Computed values

Compound & Symmetry & System & Functional & Remark & Net magnetic moment [μB/atom] \\
\hline
WVS3Se & P3m1 & - & sX-LDA & - & 0.2 \\
BaCoC$_2$O$_6$ & #166 & antiferromagnetic order between adjacent (0001) planes & r²SCAN+rVV10 & - & 0.0 \\
CoCrCl6 & R-3 & - & AM05 & doubtful: the run may have ended in a false, metastable or unconverged electronic or spin state & 0.2 \\
MnPt$_7$ intermetallic & #139 & under uniaxial strain of +0.5% in the [110] direction & DFT (r2SCAN) & - & 0.7 \\
calcium cobalt fluoride CaCoF$_5$ & #12 & - & PBEsol0 & - & 0.0 \\
SmAg2Ge2 & I4/mmm & -2% biaxial strain in the (001) plane & DFT-PBEsol & - & 1.1 \\
NiPt$_2$ intermetallic & #65 & - & DFT-PBEsol & - & 0.3 \\
Hf2CrMn & Fm-3m & -3% uniaxial strain along [111], other dimensions held & DFT (LDA) & - & 0.4 \\
vanadium tin oxide V$_2$SnO$_6$ & #162 & antiferromagnetic order between adjacent (11$\bar{2}$0) planes & TM & - & 0.0 \\
B2 NiMn & - & under biaxial strain of +0.5% in the (001) plane & DFT-PBEsol & - & 2.1 \\
uranium palladium antimonide UPdSb & #194 & - & DFT (r2SCAN) & - & 1.0 \\
MnAg3 & I4/mmm & - & DFT (r2SCAN) & not the ground state & 1.1 \\